Calculated properties

crystal & case & theory & remark & added area-specific resistance vs. the undoped boundary [fΩ m²] & RA product [fΩ m²] & average electron reflection coefficient [%] & specific Landauer conductance (per unit area) [×10¹⁵ S/m²] \\
\hline
Si at the Σ9 (114)[1-10] symmetric tilt grain boundary in fcc Cu & substituting for Cu, 3.69 solute atoms per nm² & PBEsol + Landauer transport & the same calculation in r2SCAN missed its lab check on pure metals' clean boundaries; a lower structure may exist; may not be converged & 0.154 & 0.271 & 23.6 & 0.8680 \\